First-principles data

- (101)-oriented α-cristobalite SiO2 with a single-silanol surface concentration of 4.9 × 10¹⁴ cm⁻², C atom (in C5H7NiO2; bonded to O and 2 C; one of 2 alike) of the adsorbed product of the step O-H* + Ni(acac)2 → O-Ni(acac)* + Hacac, coverage 0.61 per nm²: r2SCAN on r2SCAN+rVV10 geometries (remark: the product may have lower forms) ground-state QTAIM charge of C 0.76 e, final-state partial charge on C from Bader analysis, including the charge of the core hole -0.35 e, change in adsorbate Bader electron population from the ground state to the core-hole state (overestimates electron transfer) 0.17
- 4H-SiC in P63mc, No. 186, F incorporated on the C sublattice neighboring Ge incorporated on the Si sublattice, 4H polytype, charge +1, on the C site with 4 Si at 1.89 Å and the Si site with 4 C at 1.89 to 1.90 Å: r2SCAN net Bader charge of one carbon atom located 2.4 Å from the centre of the defect -2.42 e, Si QTAIM charge (single atom, 2.4 Å from the defect centre, lower-valued of 2 site types there) 2.17 e, mean Bader charge on the 2 Si atoms in the higher-valued of 2 groups at 2.4 Å from the defect centre 2.83 e, average Bader charge of 2 C atoms 2.8 Å from the defect center -2.46 e, average Bader charge of 2 C atoms 3.0 Å from the defect center -2.79 e, average Bader charge of 2 C atoms 3.1 Å from the defect center -2.75 e